We ran r²SCAN+rVV10 on La5IrIn2 (Pbam) and found that its net magnetization is 0.00 μB/atom.
We ran PBEsol on La₅GaTe₄ (I4/m) and found that its net magnetization is 0.00 μB/atom.
We ran r2SCAN on La₂CuSi (Amm2) and found that its net magnetization is 0.22 μB/atom.
We ran r2SCAN on La₂NiN (Cmcm) and found that its net magnetization is 0.00 μB/atom.
When Mg₂CoNb₂O₈ (C2/c) is calculated with r2SCAN (remark: the magnetic order is undecided), the net magnetization is 0.23 μB/atom.
We ran r2SCAN on Li₃MoO₄ (P-1) and found that its net magnetization is 0.00 μB/atom.
When PrNiAs (P6₃/mmc) is calculated with r2SCAN (remark: 4f moments left out), the net magnetization is 0.00 μB/atom.
We ran r2SCAN on Zr₂MnB₂ (P4/mbm) and found that its net magnetization is 0.00 μB/atom.